Computed values

* La3YSc4Sb4 (space group I4mm), shear strain of +1.8% between the [001] and [100] directions: HSE06 hybrid DFT DOS within ~0.4 eV of E_F 0.681 states/eV per atom, total energy per atom referenced to zero strain 1.030 meV per atom, stress in shear 0.663 GPa
* Zr3TiSe2Te6 (space group P2/m): rVV10 DOS within ~0.4 eV of E_F 0.390 states/eV per atom, polycrystalline shear modulus in the Voigt-Reuss-Hill approximation 18.75 GPa, isotropic Young's modulus in the Voigt–Reuss–Hill (VRH) scheme 46.52 GPa, ν_H 0.241
* Mg10GdY (space group C2/m): HSE03 DOS within ~0.4 eV of E_F 0.500 states/eV per atom, degree of spin polarisation around E_F -1.02 %, largest atomic spin magnetic moment 7.544 Bohr magnetons
* Mn2Pb (space group P63/mmc): PBEsol+SOC DOS within ~0.4 eV of E_F 0.895 states/eV per atom, largest atomic spin magnetic moment 3.132 Bohr magnetons, max. abs. orbital moment on a single atom 0.033 Bohr magnetons
* CoV (space group P4/mmm): r2SCAN meta-GGA DOS within ~0.4 eV of E_F 1.120 states/eV per atom
* MnInAl (space group Pmmm): DFT (PBEsol) DOS within ~0.4 eV of E_F 0.605 states/eV per atom, polycrystalline shear modulus in the Voigt-Reuss-Hill approximation 58.37 GPa, isotropic Young's modulus in the Voigt–Reuss–Hill (VRH) scheme 145.5 GPa, largest atomic spin magnetic moment 1.890 Bohr magnetons, ν_H 0.246, longitudinal sound velocity v_l (polycrystalline) 5.347 km/s
* Ti4Ta4SiGe3 (space group Amm2), +2.4% biaxial strain in the (100) plane: r2SCAN meta-GGA DOS within ~0.4 eV of E_F 0.577 states/eV per atom, total energy per atom referenced to zero strain 22.27 meV per atom, direction-averaged in-plane stress σ_ip (positive for tension) 8.418 GPa
* Hf5FeS6 (space group P-31m): DFT (PBEsol) (remark: not the ground state) DOS within ~0.4 eV of E_F 0.513 states/eV per atom, degree of spin polarisation around E_F 5.42 %, polycrystalline shear modulus in the Voigt-Reuss-Hill approximation 85.35 GPa, isotropic Young's modulus in the Voigt–Reuss–Hill (VRH) scheme 215.6 GPa, ω_max(Γ) of the simulation cell 355.0 1/cm, largest atomic spin magnetic moment 2.777 Bohr magnetons
* Ti3C2As (space group P63/mmc): r2SCAN meta-GGA DOS within ~0.4 eV of E_F 0.419 states/eV per atom
* PbSn2HgTe4 (space group P2/m): r2SCAN meta-GGA DOS within ~0.4 eV of E_F 0.330 states/eV per atom
* CuPSe (space group Pnma): vdW-DF3-opt2 DOS within ~0.4 eV of E_F 0.205 states/eV per atom
* Nb4Rh4Sn3Sb (space group P-43m), biaxial ε_∥ = -1%, (111) plane: DFT-LDA DOS within ~0.4 eV of E_F 0.862 states/eV per atom
* CaMgInZn3 (space group I4/mmm): r2SCAN+SOC (remark: doubtful) DOS within ~0.4 eV of E_F 0.283 states/eV per atom
* Sm6Zn2CuAl3 (space group Cmmm): HSE06 hybrid DFT DOS within ~0.4 eV of E_F 0.966 states/eV per atom, degree of spin polarisation around E_F 47.86 %, largest atomic spin magnetic moment 5.506 Bohr magnetons
* Mg3Cd3Pt4Au2 (space group I4/mmm): DFT (PBEsol) DOS within ~0.4 eV of E_F 0.281 states/eV per atom, polycrystalline shear modulus in the Voigt-Reuss-Hill approximation 46.98 GPa, isotropic Young's modulus in the Voigt–Reuss–Hill (VRH) scheme 126.2 GPa, ω_max(Γ) of the simulation cell 271.1 1/cm, ν_H 0.343, longitudinal sound velocity v_l (polycrystalline) 3.857 km/s
* Zr2Fe2Al (space group C2/m): r2SCAN meta-GGA DOS within ~0.4 eV of E_F 0.745 states/eV per atom
* SrCuAs (space group P-6m2): DFT (PBEsol) DOS within ~0.4 eV of E_F 0.249 states/eV per atom
* Zn2Ga2Sn2Sb5As (space group C2): DFT-LDA DOS within ~0.4 eV of E_F 0.139 states/eV per atom
* germanium phosphide (GeP) (space group C2/m): rVV10 DOS within ~0.4 eV of E_F 0.087 states/eV per atom, ω_max(Γ) of the simulation cell 354.2 1/cm
* Al6AsPS4 (space group C2/m), in the Sc6AsPS4 lattice: r2SCAN+SOC DOS within ~0.4 eV of E_F 0.278 states/eV per atom
* Mg5NbO6 (space group C2/m): r2SCAN+D3(BJ)-ATM (remark: doubtful: a missing or small moment may come from starting with too little spin, or none) DOS within ~0.4 eV of E_F 0.568 states/eV per atom
* TiAg (space group P-6m2), superlattice period 3 + 3: DFT-LDA DOS within ~0.4 eV of E_F 0.844 states/eV per atom
* Sc4Zr2In2ON (space group I4/mmm): DFT (PBEsol) DOS within ~0.4 eV of E_F 0.660 states/eV per atom, polycrystalline shear modulus in the Voigt-Reuss-Hill approximation 68.84 GPa, isotropic Young's modulus in the Voigt–Reuss–Hill (VRH) scheme 174.0 GPa, ω_max(Γ) of the simulation cell 542.1 1/cm, ΔH_mix relative to Sc2ZrInO (P4/mmm) and Sc2ZrInN (P4/mmm) -5.518 meV per atom, ν_H 0.264
* LiCrBr4 (space group I-4): AM05+SOC DOS within ~0.4 eV of E_F 0.489 states/eV per atom, largest atomic spin magnetic moment 2.868 Bohr magnetons, max. abs. orbital moment on a single atom 0.143 Bohr magnetons
* Ti2GeAsTe2 (space group P-4m2): GAM DOS within ~0.4 eV of E_F 0.435 states/eV per atom
* Zr6Ta3Ir2Rh (space group Cmmm), +2.25% biaxial strain parallel to (100), zero out-of-plane strain: r2SCAN meta-GGA DOS within ~0.4 eV of E_F 0.858 states/eV per atom, total energy per atom referenced to zero strain 20.22 meV per atom, direction-averaged in-plane stress σ_ip (positive for tension) 7.296 GPa
* Pd5Sn7 (space group I4mm), -4.5% [100] uniaxial strain: DFT (PBEsol) DOS within ~0.4 eV of E_F 0.375 states/eV per atom, total energy per atom referenced to zero strain 13.74 meV per atom, axial stress under uniaxial loading (tensile positive) -4.642 GPa
* Cr4NiGaS8 (space group F-43m): DFT-LDA DOS within ~0.4 eV of E_F 0.500 states/eV per atom, degree of spin polarisation around E_F 56.25 %, largest atomic spin magnetic moment 2.761 Bohr magnetons
* MnMo3S8 (space group R-3m): r2SCAN+rVV10 DOS within ~0.4 eV of E_F 0.509 states/eV per atom, degree of spin polarisation around E_F 15.02 %, ω_max(Γ) of the simulation cell 391.0 1/cm, largest atomic spin magnetic moment 3.029 Bohr magnetons
* Zr2As2TeSe (space group Imm2): MS-B86bl DOS within ~0.4 eV of E_F 0.179 states/eV per atom
* In3GaN2Sb2 (space group Cm): r2SCAN meta-GGA DOS within ~0.4 eV of E_F 0.147 states/eV per atom
* Re4S4Te3Se (space group R3m), biaxial ε_∥ = +0.5%, (0001) plane: DFT (PBEsol) DOS within ~0.4 eV of E_F 0.148 states/eV per atom, total energy per atom referenced to zero strain 0.566 meV per atom, direction-averaged in-plane stress σ_ip (positive for tension) 0.881 GPa